Computed values

According to DFT-r2SCAN, a neutral As-on-P antisite (site 2 of 2) in La6As2P3S (C2/m) (36-atom cell) has a D(E) averaged from about 0.4 eV below to about 0.4 eV above EF of 0.220 states/eV per atom.
At the DFT-PBEsol level, a neutral O vacancy in Ra2CuPoO6 (Fm-3m, #225) (supercell size: 40 atoms, reference: pure elements) (remark: doubtful) shows a ΔEf of 0.53 eV.